r²SCAN+U gives FeO(SO4) [C2/c, #15] an elastic stiffness constant C11 of 78.2 GPa, an elastic stiffness constant C12 of 47.0 GPa, an elastic stiffness constant C13 of 31.6 GPa, an elastic stiffness constant C22 of 111 GPa, an elastic stiffness constant C23 of 24.0 GPa and an elastic stiffness constant C33 of 166 GPa.
r²SCAN+rVV10 predicts that PbTiO3 [C2/m, #12] (remark: elastically unstable) has an elastic stiffness constant C46 of 25.7 GPa.
r2SCAN meta-GGA predicts that enstatite (MgSiO3) has an elastic stiffness constant C44 of 82.0 GPa, an elastic stiffness constant C55 of 86.7 GPa and an elastic stiffness constant C66 of 79.3 GPa.
r2SCAN meta-GGA predicts that AgInW2O8 [C2/c, #15] has an elastic stiffness constant C11 of 184 GPa, an elastic stiffness constant C12 of 109 GPa, an elastic stiffness constant C13 of 105 GPa, an elastic stiffness constant C22 of 164 GPa, an elastic stiffness constant C23 of 86.5 GPa and an elastic stiffness constant C33 of 232 GPa.
r2SCAN meta-GGA predicts that Ag2AuSn2 [P-1, #2] has an elastic stiffness constant C45 of -0.1 GPa, an elastic stiffness constant C46 of -0.1 GPa and an elastic stiffness constant C56 of -0.2 GPa.
r2SCAN meta-GGA gives ScZrSb [I4/mmm] an elastic stiffness constant C11 of 115 GPa, an elastic stiffness constant C12 of 71.3 GPa, an elastic stiffness constant C13 of 56.3 GPa, an elastic stiffness constant C33 of 181 GPa, an elastic stiffness constant C44 of 43.5 GPa and an elastic stiffness constant C66 of 54.7 GPa.
r2SCAN meta-GGA gives HfTi3Ru4 [Pmmm] an elastic stiffness constant C44 of 157 GPa, an elastic stiffness constant C55 of 90.7 GPa and an elastic stiffness constant C66 of 91.8 GPa.
r2SCAN meta-GGA predicts that FeRh4Ge2 [R-3m, #166] has an elastic stiffness constant C11 of 324 GPa, an elastic stiffness constant C12 of 148 GPa, an elastic stiffness constant C13 of 145 GPa, an elastic stiffness constant C33 of 308 GPa, an elastic stiffness constant C44 of 79.4 GPa and an elastic stiffness constant C14 of 7.1 GPa.
r2SCAN meta-GGA predicts that NiRu4Ir [Amm2] has an elastic stiffness constant C44 of 181 GPa, an elastic stiffness constant C55 of 122 GPa and an elastic stiffness constant C66 of 135 GPa.
r2SCAN meta-GGA predicts that DyFeSi [P4/nmm] has an elastic stiffness constant C11 of 155 GPa, an elastic stiffness constant C12 of 53.0 GPa, an elastic stiffness constant C13 of 76.6 GPa, an elastic stiffness constant C33 of 131 GPa, an elastic stiffness constant C44 of 49.8 GPa and an elastic stiffness constant C66 of 84.6 GPa.
r2SCAN meta-GGA predicts that InAl3As4 [P-43m, #215] has an elastic stiffness constant C11 of 107 GPa, an elastic stiffness constant C12 of 53.0 GPa and an elastic stiffness constant C44 of 51.8 GPa.
r²SCAN+rVV10 predicts that CaLaAsSe [R3m, #160] has an elastic stiffness constant C11 of 110 GPa, an elastic stiffness constant C12 of 31.8 GPa, an elastic stiffness constant C13 of 37.8 GPa, an elastic stiffness constant C33 of 91.2 GPa, an elastic stiffness constant C44 of 43.3 GPa and an elastic stiffness constant C14 of 10.5 GPa.
r2SCAN meta-GGA gives Ba3ZnTe2O9 [P-3m1, #164] an elastic stiffness constant C11 of 214 GPa, an elastic stiffness constant C12 of 91.2 GPa, an elastic stiffness constant C13 of 75.9 GPa, an elastic stiffness constant C33 of 239 GPa, an elastic stiffness constant C44 of 53.0 GPa and an elastic stiffness constant C14 of 20.8 GPa.
r2SCAN meta-GGA predicts that Ti2Ta4Nb5 [P-1] has an elastic stiffness constant C24 of -6.3 GPa, an elastic stiffness constant C25 of 10.2 GPa, an elastic stiffness constant C26 of 10.0 GPa, an elastic stiffness constant C34 of 5.3 GPa, an elastic stiffness constant C35 of -6.1 GPa and an elastic stiffness constant C36 of -5.3 GPa.
r2SCAN meta-GGA gives SrZnAl2 [Cmcm, #63] an elastic stiffness constant C11 of 112 GPa, an elastic stiffness constant C12 of 24.5 GPa, an elastic stiffness constant C13 of 34.0 GPa, an elastic stiffness constant C22 of 73.6 GPa, an elastic stiffness constant C23 of 13.0 GPa and an elastic stiffness constant C33 of 123 GPa.
r2SCAN meta-GGA predicts that BaZnSi [P63/mmc, #194] has an elastic stiffness constant C11 of 102 GPa, an elastic stiffness constant C12 of 20.8 GPa, an elastic stiffness constant C13 of 26.9 GPa, an elastic stiffness constant C33 of 82.5 GPa and an elastic stiffness constant C44 of 32.1 GPa.
r²SCAN+rVV10 predicts that Ba2MgSnS5 [Cmc21, #36] has an elastic stiffness constant C11 of 93.2 GPa, an elastic stiffness constant C12 of 29.1 GPa, an elastic stiffness constant C13 of 29.7 GPa, an elastic stiffness constant C22 of 47.2 GPa, an elastic stiffness constant C23 of 31.8 GPa and an elastic stiffness constant C33 of 69.7 GPa.
r²SCAN+U gives Nb9WO25 [C2, #5] an elastic stiffness constant C46 of 0.0 GPa.
r2SCAN meta-GGA gives Cu2Cr3AsS8 [R-3m, #166] an elastic stiffness constant C11 of 146 GPa, an elastic stiffness constant C12 of 61.8 GPa, an elastic stiffness constant C13 of 64.9 GPa, an elastic stiffness constant C33 of 172 GPa, an elastic stiffness constant C44 of 43.1 GPa and an elastic stiffness constant C14 of 4.6 GPa.
r2SCAN meta-GGA predicts that Na4PbO4 [P-1, #2] has an elastic stiffness constant C44 of 18.6 GPa, an elastic stiffness constant C55 of 19.1 GPa, an elastic stiffness constant C66 of 26.6 GPa, an elastic stiffness constant C14 of 1.2 GPa, an elastic stiffness constant C15 of 2.0 GPa and an elastic stiffness constant C16 of -2.0 GPa.
r2SCAN meta-GGA predicts that YMg3Pd [P21/m, #11] has an elastic stiffness constant C44 of 10.4 GPa, an elastic stiffness constant C55 of 17.2 GPa, an elastic stiffness constant C66 of 28.6 GPa, an elastic stiffness constant C15 of 8.2 GPa, an elastic stiffness constant C25 of -2.6 GPa and an elastic stiffness constant C35 of -8.2 GPa.
r²SCAN+U gives MnSc3O7 [P21, #4] an elastic stiffness constant C11 of 312 GPa, an elastic stiffness constant C12 of 126 GPa, an elastic stiffness constant C13 of 115 GPa, an elastic stiffness constant C22 of 340 GPa, an elastic stiffness constant C23 of 119 GPa and an elastic stiffness constant C33 of 308 GPa.
r2SCAN meta-GGA gives CaIrPd [Imma] an elastic stiffness constant C11 of 267 GPa, an elastic stiffness constant C12 of 96.6 GPa, an elastic stiffness constant C13 of 127 GPa, an elastic stiffness constant C22 of 197 GPa, an elastic stiffness constant C23 of 93.5 GPa and an elastic stiffness constant C33 of 189 GPa.
r²SCAN+U gives BaV4O9 [P2/c, #13] an elastic stiffness constant C44 of 66.2 GPa, an elastic stiffness constant C55 of 49.6 GPa, an elastic stiffness constant C66 of 55.2 GPa, an elastic stiffness constant C15 of -22.7 GPa, an elastic stiffness constant C25 of -24.8 GPa and an elastic stiffness constant C35 of -24.9 GPa.
r2SCAN meta-GGA predicts that BaMg2Ge [P4/nmm, #129] (remark: elastically unstable) has an elastic stiffness constant C11 of 66.8 GPa, an elastic stiffness constant C12 of 14.9 GPa, an elastic stiffness constant C13 of 19.6 GPa, an elastic stiffness constant C33 of 60.8 GPa, an elastic stiffness constant C44 of -17.7 GPa and an elastic stiffness constant C66 of 29.5 GPa.
r2SCAN meta-GGA predicts that LiBa2Al(CN2)4 [P212121] has an elastic stiffness constant C11 of 50.3 GPa, an elastic stiffness constant C12 of 39.0 GPa, an elastic stiffness constant C13 of 32.8 GPa, an elastic stiffness constant C22 of 87.3 GPa, an elastic stiffness constant C23 of 38.6 GPa and an elastic stiffness constant C33 of 75.8 GPa.
r2SCAN meta-GGA gives Ti3NiIr2Zn2Al [Amm2] an elastic stiffness constant C11 of 234 GPa, an elastic stiffness constant C12 of 125 GPa, an elastic stiffness constant C13 of 128 GPa, an elastic stiffness constant C22 of 286 GPa, an elastic stiffness constant C23 of 144 GPa and an elastic stiffness constant C33 of 284 GPa.
r2SCAN meta-GGA gives Ir2ZnAl [P4/mmm, #123] an elastic stiffness constant C11 of 391 GPa, an elastic stiffness constant C12 of 170 GPa, an elastic stiffness constant C13 of 174 GPa, an elastic stiffness constant C33 of 369 GPa, an elastic stiffness constant C44 of 139 GPa and an elastic stiffness constant C66 of 135 GPa.
r²SCAN+U predicts that Ni2Co3O8 [P-1, #2] has an elastic stiffness constant C44 of 107 GPa, an elastic stiffness constant C55 of 97.5 GPa, an elastic stiffness constant C66 of 78.4 GPa, an elastic stiffness constant C14 of -1.1 GPa, an elastic stiffness constant C15 of -16.5 GPa and an elastic stiffness constant C16 of -20.2 GPa.
r²SCAN+rVV10 predicts that In2TeSe2 [C2/m, #12] has an elastic stiffness constant C44 of 15.4 GPa, an elastic stiffness constant C55 of 7.2 GPa, an elastic stiffness constant C66 of 11.3 GPa, an elastic stiffness constant C15 of -1.3 GPa, an elastic stiffness constant C25 of 3.4 GPa and an elastic stiffness constant C35 of -4.1 GPa.
r²SCAN+U gives Co2V2O7 [P21/c] an elastic stiffness constant C46 of -0.1 GPa.
r2SCAN meta-GGA gives Hf5Co4Zn [P4/mmm, #123] an elastic stiffness constant C11 of 247 GPa, an elastic stiffness constant C12 of 91.1 GPa, an elastic stiffness constant C13 of 101 GPa, an elastic stiffness constant C33 of 218 GPa, an elastic stiffness constant C44 of 84.8 GPa and an elastic stiffness constant C66 of 81.7 GPa.